When Au4MnCu in P2/m is calculated with SevenNet-0 (machine-learned potential) (remark: doubtful: the cell and its end members may not have kept one structure), the mixing energy relative to Au2Cu and Au2Mn in the I4/mmm structure is 12.81 meV per atom.